{"compound": "bare W(110) surface", "system": "reaction Ta(NMe2)5 → Ta(NMe2)4* + NMe2* (Ta(NMe2)5 = pentakis(dimethylamido)tantalum) at a full inhibitor layer of acetic acid (bound by AcOH → C2H3O2* + ½ H2; 7.4 per nm²), 1.48 nm² cell", "method": "r²SCAN+rVV10", "remark": "not checked against measurements; a surface atom is drawn up, over an unknown barrier; from a constrained structure, not a true saddle; the inhibitors move aside, over an unknown barrier", "transition-state energy (relative to the separated reactants) [eV]": 6.97, "activation barrier (from the adsorbed state) [eV]": 7.61, "shift of the transition-state energy by the inhibitor (inhibited less uninhibited surface, each at its best site) [eV]": 9.51}
{"compound": "a-Si3N4 with an areal density of 4.3 per nm² for NH2 and 4.3 per nm² for NH", "system": "reaction [C2H3O2]* + Mo(NMe2)4 → NMe2* + [C2H3O2]Mo(NMe2)3 (Mo(NMe2)4 = tetrakis(dimethylamido)molybdenum) at a full inhibitor layer of acetic acid (bound by AcOH + NH2* → C2H3O2* + NH3; 4.3 per nm²), less one molecule per cell,, 1.16 nm² cell", "method": "optB88-vdW//r²SCAN+rVV10", "remark": "not checked against measurements; an unconfirmed saddle; its edge-sharing tetrahedra may be unusually reactive; one patch of a glass that a learned potential made; the slab has a lower form", "transition-state energy (relative to the separated reactants) [eV]": 1.23, "activation barrier (from the adsorbed state) [eV]": 2.26}
{"compound": "amorphous HfO2 with 6.7 OH per nm²", "system": "reaction [C6H6N]* + Hf(MeCp)2Me(OMe) → Me* + [C6H6N]Hf(MeCp)2(OMe) (Hf(MeCp)2Me(OMe) = methoxo(methyl)bis(methylcyclopentadienyl)hafnium) at a full inhibitor layer of aniline (bound by aniline + OH* → C6H6N* + H2O; 4.2 per nm²), less one molecule per cell,, 1.19 nm² cell", "method": "HSE06-D3(BJ)//r²SCAN+rVV10", "remark": "not checked against measurements; one patch of a glass that a learned potential made", "transition-state energy (relative to the separated reactants) [eV]": 1.44, "activation barrier (from the adsorbed state) [eV]": 2.43, "reaction energy (from the separated reactants to the adsorbed products) [eV]": -0.46, "reaction energy (from the separated reactants to the separated products) [eV]": 0.73}
{"compound": "a-SiO2 (4.1 OH/nm²)", "system": "reaction O-H* + Hf(MeCp)2Me2 → O-Hf(MeCp)2Me* + CH4 (Hf(MeCp)2Me2 = dimethylbis(methylcyclopentadienyl)hafnium) at a full inhibitor layer of bis(dimethylamino)dimethylsilane (bound by SiMe2(NMe2)2 + H* → SiC4H12N* + C2H7N; 2.1 per nm²), 1.45 nm² cell", "method": "r²SCAN+rVV10", "remark": "not checked against measurements; one patch of a glass that a learned potential made; the slab has a lower form", "transition-state energy (relative to the separated reactants) [eV]": 0.65, "activation barrier (from the adsorbed state) [eV]": 1.52, "shift of the transition-state energy by the inhibitor (inhibited less uninhibited surface, each at its best site) [eV]": 1.17, "reaction energy (from the separated reactants to the adsorbed products) [eV]": -0.97, "reaction energy (from the separated reactants to the separated products) [eV]": -1.10}
{"compound": "bare Ru(0001) surface", "system": "reaction Ru(EtCp)2 → C14H17Ru* + H* (by C-H scission; Ru(EtCp)2 = bis(ethylcyclopentadienyl)ruthenium) at a full inhibitor layer of 1,3-dimethylimidazol-2-ylidene (bound by IMe → C5H7N2* + ½ H2; 3.8 per nm²), less one molecule per cell,, 1.57 nm² cell", "method": "r²SCAN+rVV10", "remark": "not checked against measurements", "transition-state energy (relative to the separated reactants) [eV]": 0.04, "activation barrier (from the adsorbed state) [eV]": 1.06, "shift of the transition-state energy by the inhibitor (inhibited less uninhibited surface, each at its best site) [eV]": 2.34, "reaction energy (from the separated reactants to the adsorbed products) [eV]": -0.63}
{"compound": "bare Cu(111) surface", "system": "reaction Hf(NMe2)4 → Hf(NMe2)3* + NMe2* (Hf(NMe2)4 = tetrakis(dimethylamido)hafnium) at a full inhibitor layer of butylamine (bound by BuNH2 → C4H10N* + ½ H2; 6.1 per nm²), less one molecule per cell,, 1.48 nm² cell", "method": "rev-vdW-DF2//r²SCAN+rVV10", "remark": "not checked against measurements; a surface atom is drawn up, over an unknown barrier; from a constrained structure, not a true saddle; the inhibitors move aside, over an unknown barrier", "transition-state energy (relative to the separated reactants) [eV]": 3.30, "activation barrier (from the adsorbed state) [eV]": 3.83}
{"compound": "clean TiN(100) surface", "system": "reaction [C4H9O3P]H* + MoO2Cl2 → [C4H9O3P]MoOCl2(OH)* at a full inhibitor layer of butylphosphonic acid (bound by BuPO3H2 → PC4H10O3* + ½ H2; 5.6 per nm²), 1.78 nm² cell", "method": "rev-vdW-DF2//r²SCAN+rVV10", "remark": "not checked against measurements; a higher saddle may lie on the way", "transition-state energy (relative to the separated reactants) [eV]": 2.38, "activation barrier (from the adsorbed state) [eV]": 2.81}
{"compound": "amorphous Ta2O5 with 4.7 OH per nm²", "system": "reaction Ru(tmm)(CO)3 → Ru(tmm)(CO)2* + CO (Ru(tmm)(CO)3 = tricarbonyl(trimethylenemethane)ruthenium) at a full inhibitor layer of aniline (bound by aniline + OH* → C6H6N* + H2O; 3.9 per nm²), less one molecule per cell,, 1.27 nm² cell", "method": "ωB97M-V//r²SCAN+rVV10", "remark": "not checked against measurements; one patch of a glass that a learned potential made; the slab has a lower form", "transition-state energy (relative to the separated reactants) [eV]": 1.22, "activation barrier (from the adsorbed state) [eV]": 1.95, "shift of the transition-state energy by the inhibitor (inhibited less uninhibited surface, each at its best site) [eV]": 0.59, "reaction energy (from the separated reactants to the adsorbed products) [eV]": 0.71, "reaction energy (from the separated reactants to the separated products) [eV]": 0.82}